Formula; System; Method; Remark; Result
monoclinic (P21/c) Hf0.5Zr0.5O2 with Al on 6.25% of the cation sites, Sc on 6.25% of the cation sites and compensating vacancies on 3.12% of the O sites; stress-free, one quasi-random Hf14Zr14Al2Sc2O62 cell; r2SCAN+rVV10; -; "effective coordination number of Al 5.1; mean bond length of Al 1.915 Å; effective coordination number of Hf 6.5; mean bond length of Hf 2.116 Å; effective coordination number of Zr 6.6; mean bond length of Zr 2.133 Å"
wurtzite AlN doped with 50% Cr on the cation sites; no applied stress, one SQS realization with cell contents Al24Cr24N48; r2SCAN+rVV10; an electronic state is unsure; "effective coordination number of Al 4.0; mean bond length of Al 1.886 Å; effective coordination number of Cr 4.1; mean bond length of Cr 1.973 Å; effective coordination number of N 4.0; mean bond length of N 1.923 Å"
NaCl-type AlN with 8.33% B and 8.33% Lu substitution on the cation sublattice; no applied stress, one SQS realization with cell contents Al40B4Lu4N48; r2SCAN+rVV10; -; "effective coordination number of Al 5.6; mean bond length of Al 2.026 Å; effective coordination number of Lu 5.9; mean bond length of Lu 2.209 Å; effective coordination number of B 3.0; mean bond length of B 1.491 Å"
hafnium-doped zinc blende AlN, 6.25% of cation sites, with vacancy compensation on 2.08% of cation sites; no applied stress, one SQS realization with cell contents Al44Hf3N48; r2SCAN+rVV10; -; "effective coordination number of Al 4.0; mean bond length of Al 1.894 Å; effective coordination number of Hf 3.9; mean bond length of Hf 2.025 Å; effective coordination number of N 3.9; mean bond length of N 1.900 Å"
polar orthorhombic (Pca21) HfO2 with Al on 6.25% of the cation sites and compensating vacancies on 1.56% of the O sites; clamped to the polar phase's (111) plane at +3% biaxial strain, in its own lowest orientation, one quasi-random Hf30Al2O63 cell; r2SCAN+rVV10; the best-oriented polar phase is strongly distorted; "effective coordination number of Al 5.3; mean bond length of Al 1.922 Å; effective coordination number of Hf 6.4; mean bond length of Hf 2.129 Å; effective coordination number of O 3.2; mean bond length of O 2.113 Å"
zincblende Al0.67Sc0.33N with 12.5% La cation substitution; no applied stress, one SQS realization with cell contents Al26Sc16La6N48; r2SCAN+rVV10; -; "effective coordination number of Al 4.0; mean bond length of Al 1.925 Å; effective coordination number of Sc 4.0; mean bond length of Sc 2.090 Å; effective coordination number of La 4.0; mean bond length of La 2.352 Å"
layered hexagonal (held flat) AlN with Ca on 16.7% of the cation sites and Si on 16.7% of the cation sites; stress-free, one quasi-random Al32Ca8Si8N48 cell; r2SCAN+rVV10; -; "effective coordination number of Al 4.3; mean bond length of Al 1.951 Å; effective coordination number of Ca 4.8; mean bond length of Ca 2.228 Å; effective coordination number of Si 3.9; mean bond length of Si 1.820 Å"
layered hexagonal (held flat) AlN with Sc on 50% of the cation sites, with the dopants filling whole columns along c; stress-free, Al24Sc24N48 cell; r2SCAN+rVV10; -; "effective coordination number of Al 4.3; mean bond length of Al 1.982 Å; effective coordination number of Sc 4.9; mean bond length of Sc 2.126 Å; effective coordination number of N 4.5; mean bond length of N 2.048 Å"
wurtzite AlN doped with 8.33% Gd on the cation sites; (0001) growth plane, 0% biaxial strain, disorder represented by a single quasi-random Al44Gd4N48 supercell; r2SCAN+rVV10; -; "effective coordination number of Al 4.0; mean bond length of Al 1.900 Å; effective coordination number of Gd 4.1; mean bond length of Gd 2.219 Å; effective coordination number of N 3.8; mean bond length of N 1.907 Å"
wurtzite AlN with Lu on 8.33% of the cation sites; stress-free, one quasi-random Al44Lu4N48 cell; r2SCAN+rVV10; -; "effective coordination number of Al 4.0; mean bond length of Al 1.897 Å; effective coordination number of Lu 4.0; mean bond length of Lu 2.136 Å; effective coordination number of N 3.9; mean bond length of N 1.905 Å"
Al0.67Sc0.33N in the NaCl (B1) structure containing 16.7% lutetium on the metal sites; no applied stress, one SQS realization with cell contents Al24Sc16Lu8N48; r2SCAN+rVV10; -; "effective coordination number of Al 5.7; mean bond length of Al 2.096 Å; effective coordination number of Sc 5.8; mean bond length of Sc 2.197 Å; effective coordination number of Lu 5.9; mean bond length of Lu 2.251 Å"
NaCl-type AlN with 33.3% Zn and 16.7% V substitution on the cation sublattice; no applied stress, one SQS realization with cell contents Al24Zn16V8N48; r2SCAN+rVV10; -; "effective coordination number of Al 5.7; mean bond length of Al 2.032 Å; effective coordination number of V 4.2; mean bond length of V 1.899 Å; effective coordination number of Zn 5.7; mean bond length of Zn 2.142 Å"